r²SCAN+D4 predicts that monoclinic SbB15Se16 (No. 8) has an E_form of -0.1 eV per atom.